a lone Cu atom on free-standing graphene with a divacancy edge-decorated by one H per rim atom (4 rim atoms) was studied in r²SCAN+rVV10 (remark: not checked against measurements), where its out-of-plane migration barrier through the layer from the landing site equals 0.74 eV.